Simulation summary

With HSE06, we obtain for Cd5STe3Se [Pm] a calculated electronic band gap of 1.1 eV.
Calculations on Pd14NbTi [Cmmm] with N12 yield a calculated electronic band gap of 0.0 eV.
With PBEsol+DMFT, we obtain for a (001)-oriented surface of VAl2O5 [Cmcm] (d_slab = 9.6 Å) a calculated electronic band gap of 0.5 eV.
Calculations on MnScCsBr6 [P312] with HISS yield a calculated electronic band gap of 4.8 eV.
With PBEsol, we obtain for the (010) surface of Cd4ZnS3Se2 [Cm] (8.2 Å film) a calculated electronic band gap of 1.6 eV.
With PBEsol, we obtain for the (001) surface of Cs2VF4 [I4/mmm] (14.6 Å film) (remark: not the ground state; doubtful: the gap is so narrow that the bands may be crossed or inverted) a calculated electronic band gap of 0.0 eV.
Calculations on a (100) film of Hf2Te (~8 Å thick, outermost Hf replaced by Ti) with PBEsol yield a calculated electronic band gap of 0.0 eV.
With HSE06, we obtain for Li2CdCoN2 [Cm] (remark: doubtful: a missing or small moment may come from starting with too little spin, or none) a calculated electronic band gap of 0.0 eV.